First-principles data

MnAl4 (I4/m, tetragonal) by hybrid DFT (HSE06) (remark: doubtful) -> lowest Γ-point phonon frequency excluding acoustic modes (imaginary reported as negative) 175.0 cm⁻¹
Rb2AuBi (Cmcm, orthorhombic) by DFT-PBEsol -> lowest Γ-point phonon frequency excluding acoustic modes (imaginary reported as negative) 22.22 cm⁻¹
Pd4Ag3Sn2 (C2/m, monoclinic) by PET-OMat-S (machine-learned potential) -> lowest Γ-point phonon frequency excluding acoustic modes (imaginary reported as negative) 51.52 cm⁻¹
LuMn6Se8 (Fm-3m, cubic) by PET-OMat-S (machine-learned potential) (remark: not the ground state) -> lowest Γ-point phonon frequency excluding acoustic modes (imaginary reported as negative) 25.28 cm⁻¹
HgInTeI (P3m1, trigonal) by rVV10 -> lowest Γ-point phonon frequency excluding acoustic modes (imaginary reported as negative) 21.86 cm⁻¹
rock-salt NaF (Fm-3m), +1.6% biaxial strain in the (001) plane by DFT-PBEsol -> lowest Γ-point phonon frequency excluding acoustic modes (imaginary reported as negative) 213.9 cm⁻¹, ⟨ε∞⟩ 1.877, polarization-averaged long-wavelength refractive index 1.370, birefringence (ne − no) -0.004; vs experiment: unstrained NaF (Fm-3m): refractive index 1.328 (at 486 nm); unstrained NaF (rocksalt, Fm-3m): electronic permittivity 1.74 (long-wavelength electronic)
Mn3GeN2 (P6_3/mmc, hexagonal) by MACE-MPA-0 (machine-learned potential) -> lowest Γ-point phonon frequency excluding acoustic modes (imaginary reported as negative) 33.08 cm⁻¹
Ti3Si3CN5 (P3m1, trigonal) by MACE-MPA-0 (machine-learned potential) -> lowest Γ-point phonon frequency excluding acoustic modes (imaginary reported as negative) -84.58 cm⁻¹
V3Ru4Zn (R-3m) by PET-OMat-S (machine-learned potential) -> lowest Γ-point phonon frequency excluding acoustic modes (imaginary reported as negative) 127.0 cm⁻¹
Ba2SnOS3 (Immm) by SevenNet-0+D3(BJ) (machine-learned potential) -> lowest Γ-point phonon frequency excluding acoustic modes (imaginary reported as negative) -96.69 cm⁻¹
IrSnTe4 (P2/m, monoclinic) by rVV10 -> lowest Γ-point phonon frequency excluding acoustic modes (imaginary reported as negative) 65.24 cm⁻¹
L12 AgCu3 by EAM (force field) -> lowest Γ-point phonon frequency excluding acoustic modes (imaginary reported as negative) 118.2 cm⁻¹
LiLa2CuO2S2 (P-4m2, tetragonal) by SevenNet-l3i5 (machine-learned potential) -> lowest Γ-point phonon frequency excluding acoustic modes (imaginary reported as negative) 65.60 cm⁻¹
Hf4Si2GeZn (P-6m2, hexagonal) by PET-MAD-S 1.6 (machine-learned potential) -> lowest Γ-point phonon frequency excluding acoustic modes (imaginary reported as negative) 62.91 cm⁻¹
Ag4Hg2Si2SeSTe6 (P1, triclinic) by MACE-MPA-0 (machine-learned potential) -> lowest Γ-point phonon frequency excluding acoustic modes (imaginary reported as negative) 22.98 cm⁻¹
Zr2AlO (P63/mmc) by hybrid DFT (HSE06) -> lowest Γ-point phonon frequency excluding acoustic modes (imaginary reported as negative) 85.94 cm⁻¹